First-principles data

SrRu2As2 (strontium ruthenium arsenide) (I4/mmm), r2SCAN-optimized geometry by LAK + Boltzmann transport with a constant relaxation time (remark: the same calculation in r2SCAN missed its lab check on Hall coefficients for a constant mean free path; the mean Hall coefficient's sign depends on the scattering that is assumed) -> low-field Hall coefficient R0 for H ∥ a at T = 295 K 4.73 ×10⁻¹⁰ m³/C, normal Hall coefficient at 295 K in a weak magnetic field parallel to c (negative for n-type conduction) -9.20 ×10⁻¹⁰ m³/C, ordinary RH at 295 K (low-field limit, directional average, negative if electron-like) 0.084 ×10⁻¹⁰ m³/C
epsilon-TaN (P-62m), r2SCAN-optimized geometry by r²SCAN with spin–orbit coupling + Boltzmann transport with a constant relaxation time (remark: the same calculation in r2SCAN missed its lab check on Hall coefficients for a constant mean free path; the mean Hall coefficient's sign depends on the scattering that is assumed) -> low-field Hall coefficient R0 for H ∥ a at T = 295 K 5.62 ×10⁻¹⁰ m³/C, normal Hall coefficient at 295 K in a weak magnetic field parallel to c (negative for n-type conduction) -1.74 ×10⁻¹⁰ m³/C, ordinary RH at 295 K (low-field limit, directional average, negative if electron-like) 3.17 ×10⁻¹⁰ m³/C
Zr2Al4C5 (R-3m), r2SCAN structure by LAK + Boltzmann transport with a constant mean free path (remark: the same calculation in r2SCAN missed its lab check; so anisotropic that a polycrystal's value can lie far from the mean) -> low-field Hall coefficient R0 for H ∥ a at T = 295 K 15.9 ×10⁻¹⁰ m³/C, normal Hall coefficient at 295 K in a weak magnetic field parallel to c (negative for n-type conduction) -4.56 ×10⁻¹⁰ m³/C, ordinary RH at 295 K (low-field limit, directional average, negative if electron-like) 9.09 ×10⁻¹⁰ m³/C
Bi3Se4 (R-3m), r2SCAN structure by PBEsol + Boltzmann transport with a constant mean free path (remark: the same calculation in r2SCAN missed its lab check; without dispersion, so weakly bound layers or chains may lie too far apart; so anisotropic that a polycrystal's value can lie far from the mean) -> low-field Hall coefficient R0 for H ∥ a at T = 295 K -9.57 ×10⁻¹⁰ m³/C, normal Hall coefficient at 295 K in a weak magnetic field parallel to c (negative for n-type conduction) 4.29 ×10⁻¹⁰ m³/C, ordinary RH at 295 K (low-field limit, directional average, negative if electron-like) -4.95 ×10⁻¹⁰ m³/C
intermetallic ScAg4 (I4/m), r2SCAN-optimized geometry by HSE06 + Boltzmann transport with a constant relaxation time (remark: the same calculation in r2SCAN missed its lab check on Hall coefficients for a constant mean free path; a component's sign depends on the scattering that is assumed) -> low-field Hall coefficient R0 for H ∥ a at T = 295 K 1.17 ×10⁻¹⁰ m³/C, normal Hall coefficient at 295 K in a weak magnetic field parallel to c (negative for n-type conduction) -1.12 ×10⁻¹⁰ m³/C, ordinary RH at 295 K (low-field limit, directional average, negative if electron-like) 0.409 ×10⁻¹⁰ m³/C
D022 TaPd3 (I4/mmm), r2SCAN-optimized geometry by LAK + Boltzmann transport with a constant relaxation time (remark: the same calculation in r2SCAN missed its lab check on Hall coefficients for a constant mean free path) -> low-field Hall coefficient R0 for H ∥ a at T = 295 K 2.69 ×10⁻¹⁰ m³/C, normal Hall coefficient at 295 K in a weak magnetic field parallel to c (negative for n-type conduction) 3.82 ×10⁻¹⁰ m³/C, ordinary RH at 295 K (low-field limit, directional average, negative if electron-like) 3.07 ×10⁻¹⁰ m³/C
β-Ta2H, r2SCAN-optimized geometry with lattice parameters a < b < c by PBEsol + Boltzmann transport with a constant relaxation time (remark: the same calculation in r2SCAN missed its lab check on Hall coefficients for a constant mean free path) -> low-field Hall coefficient R0 for H ∥ a at T = 295 K 1.33 ×10⁻¹⁰ m³/C, low-field Hall coefficient R0 for H ∥ b at T = 295 K 1.14 ×10⁻¹⁰ m³/C, normal Hall coefficient at 295 K in a weak magnetic field parallel to c (negative for n-type conduction) 0.531 ×10⁻¹⁰ m³/C, ordinary RH at 295 K (low-field limit, directional average, negative if electron-like) 1.00 ×10⁻¹⁰ m³/C
NaAg2 (Fd-3m), r2SCAN structure by HSE06 + Boltzmann transport with a constant mean free path (remark: the same calculation in r2SCAN missed its lab check) -> ordinary low-field Hall coefficient RH at 295 K (negative for electrons) -1.76 ×10⁻¹⁰ m³/C
intermetallic LiPdIn2 (Fm-3m), r2SCAN-optimized geometry by HSE06 + Boltzmann transport with a constant relaxation time (remark: the same calculation in r2SCAN missed its lab check on Hall coefficients for a constant mean free path) -> ordinary low-field Hall coefficient RH at 295 K (negative for electrons) 1.82 ×10⁻¹⁰ m³/C
ScCuGe (scandium copper germanide) (P-62m), r2SCAN-optimized geometry by LAK + Boltzmann transport with a constant mean free path (remark: the same calculation in r2SCAN missed its lab check; the mean Hall coefficient's sign depends on the scattering that is assumed; so anisotropic that a polycrystal's value can lie far from the mean) -> low-field Hall coefficient R0 for H ∥ a at T = 295 K -16.5 ×10⁻¹⁰ m³/C, normal Hall coefficient at 295 K in a weak magnetic field parallel to c (negative for n-type conduction) 30.4 ×10⁻¹⁰ m³/C, ordinary RH at 295 K (low-field limit, directional average, negative if electron-like) -0.862 ×10⁻¹⁰ m³/C
RbAg5Se3 (P4/nbm), r2SCAN structure by HSE06 + Boltzmann transport with a constant relaxation time (remark: the same calculation in r2SCAN missed its lab check on Hall coefficients for a constant mean free path; its Fermi surface is small, so slight doping could change this greatly; a component's sign depends on the scattering that is assumed; so anisotropic that a polycrystal's value can lie far from the mean) -> low-field Hall coefficient R0 for H ∥ a at T = 295 K -8980 ×10⁻¹⁰ m³/C, normal Hall coefficient at 295 K in a weak magnetic field parallel to c (negative for n-type conduction) -7590 ×10⁻¹⁰ m³/C, ordinary RH at 295 K (low-field limit, directional average, negative if electron-like) -8520 ×10⁻¹⁰ m³/C
NiHg4 (Im-3m), r2SCAN structure by r²SCAN + Boltzmann transport with a constant relaxation time (remark: this method missed its lab check on Hall coefficients for a constant mean free path) -> ordinary low-field Hall coefficient RH at 295 K (negative for electrons) 5.36 ×10⁻¹⁰ m³/C